Computed values

m-HfO2, complex of C incorporated on the O sublattice and Si incorporated on the Hf sublattice (C_O–Si_Hf), 4-fold Hf-coordinated O site, mean distance 2.20 Å, total magnetic moment 1 μB for q = -1 and 0 μB for q = -2
functional: DFT-r2SCAN
remark: one charge is never the lowest (negative U); such energies were too low in their lab check
vertical emission energy for radiative electron capture at charge state -1: 0.91 eV
vertical photoionization energy for electron emission from charge state -2: 2.95 eV

Hf1 O4 Zr1 in No. 7, Al incorporated on the Zr sublattice (Al_Zr), total spin moment of 1 μB in the 0 charge state and 0 μB in the -1 charge state
functional: DD-r2SCAN
remark: the same atoms are lower as another defect; the host also self-traps holes; such values missed their lab check
Eem^vert (h⁺ capture, initial q = -1): 0.09 eV
vertical optical ionization energy, hole to the valence band, initial charge state 0: 3.01 eV